perturbation theory (r²SCAN) predicts that Cu2MgSiSe2S2 [Pmn21] (temperature: 600, bands: hse06, carriers: holes, doping: 19) has an ε_inf specified in the AMSET settings of 6.5.
perturbation theory (r²SCAN) gives monoclinic Ag2Ga2TeSe3 [C2] an ε_inf specified in the AMSET settings of 8.3.
perturbation theory (r²SCAN) predicts that CdZnTe2 [I-42d] has an ε_inf specified in the AMSET settings of 7.7.
perturbation theory (r²SCAN) gives Ba4In2Te2Se5 [Imm2] (temperature: 600, bands: hse06, carriers: electrons, doping: 19) an ε_inf specified in the AMSET settings of 4.7.
perturbation theory (r²SCAN+U) predicts that triclinic Sr4SnN4 [P-1] has an ε_inf specified in the AMSET settings of 6.0.
perturbation theory (r²SCAN) gives Rb2Sn2S3 [P21/c] (temperature: 600, bands: hse06, carriers: holes, doping: 19) an ε_inf specified in the AMSET settings of 4.9.
perturbation theory (r²SCAN) predicts that monoclinic HfTeSe4 [P2/m] has an ε_inf specified in the AMSET settings of 13.5.
perturbation theory (r²SCAN) gives HgP2 [P63/mmc] (temperature: 600, bands: hse06, carriers: holes, doping: 21) an ε_inf specified in the AMSET settings of 18.8.
perturbation theory (r²SCAN) gives tetragonal Be2SnGeAs4 [I-4] an ε_inf specified in the AMSET settings of 11.4.
perturbation theory (r²SCAN) gives KH [Fm-3m] an ε_inf specified in the AMSET settings of 2.6.
perturbation theory (r²SCAN) predicts that orthorhombic SbSe2 [Cmc2_1] has an ε_inf specified in the AMSET settings of 16.7.
perturbation theory (r²SCAN) gives tetragonal Ga4GeSb2Te [I-42m] an ε_inf specified in the AMSET settings of 14.8.
perturbation theory (r²SCAN) gives orthorhombic La2PdSe3 [Pnma] an ε_inf specified in the AMSET settings of 11.1.
perturbation theory (r²SCAN) predicts that tetragonal MgCdZn2Te4 [I-42m] has an ε_inf specified in the AMSET settings of 6.9.
perturbation theory (r²SCAN) predicts that cubic Ga4Sb3As [P-43m] (temperature: 900, bands: hse06, carriers: electrons, doping: 19) has an ε_inf specified in the AMSET settings of 15.0.
perturbation theory (r²SCAN) gives gallium phosphide (GaP) an ε_inf specified in the AMSET settings of 9.3.
perturbation theory (r²SCAN) gives zinc-blende cadmium sulfide an ε_inf specified in the AMSET settings of 5.5.
perturbation theory (r²SCAN) predicts that triclinic Sr4ZrN4 [P-1] has an ε_inf specified in the AMSET settings of 5.6.
perturbation theory (r²SCAN) gives Ga2SiTe [P-4m2] (temperature: 600, bands: hse06, carriers: electrons, doping: 19) an ε_inf specified in the AMSET settings of 12.4.
perturbation theory (r²SCAN) predicts that Mg2AsN3 [Cmc21] has an ε_inf specified in the AMSET settings of 4.4.
perturbation theory (r²SCAN) gives tetragonal RbLaS4 [P4/nbm] (temperature: 900, bands: hse06, carriers: holes, doping: 19) an ε_inf specified in the AMSET settings of 5.0.
perturbation theory (r²SCAN+U) gives Li2TiSiO5 [P4/nmm] an ε_inf specified in the AMSET settings of 3.3.
perturbation theory (r²SCAN) gives chalcopyrite MgSiAs2 [I-42d] an ε_inf specified in the AMSET settings of 8.7.
perturbation theory (r²SCAN) predicts that orthorhombic GeS [Pnma] has an ε_inf specified in the AMSET settings of 10.6.
perturbation theory (r²SCAN) predicts that tetragonal silver orthogermanate (Ag4GeO4) [P4_2/n] has an ε_inf specified in the AMSET settings of 5.8.
perturbation theory (r²SCAN) gives tetragonal Hg2Cd2ZnTe5 [I-4m2] an ε_inf specified in the AMSET settings of 10.0.
perturbation theory (r²SCAN) predicts that LaY3Se6 [P21/m] has an ε_inf specified in the AMSET settings of 7.2.
perturbation theory (r²SCAN) gives trigonal BiSiTe3 [P-31m] an ε_inf specified in the AMSET settings of 13.2.
perturbation theory (r²SCAN) gives MgHgCd2Te4 [I-42m] an ε_inf specified in the AMSET settings of 7.5.
perturbation theory (r²SCAN+U) gives ilmenite-type TiSnO3 an ε_inf specified in the AMSET settings of 5.6.
perturbation theory (r²SCAN) predicts that orthorhombic BaIn2Sb4 [Pnma] has an ε_inf specified in the AMSET settings of 19.7.
perturbation theory (r²SCAN) gives triclinic BiZrO4 [P-1] an ε_inf specified in the AMSET settings of 5.7.